clean β-Si3N4(0001) surface, surface N atom (bonded to 2 Si, and to Al of the adsorbate; 0.4 Å below the adsorbate-free surface's top heavy atom; one of 3 alike) beside reacted AlEt3 (split into Al (on N) and 3 × C2H5 (on Si)), adsorbed at a surface density of 0.67 × 10¹⁴ per cm²; r2SCAN+rVV10 (remark: the surface is metastable, as it has a lower form; other products may be lower); d(N–Si) 1.73 Å; d(N–Al_ads) 1.88 Å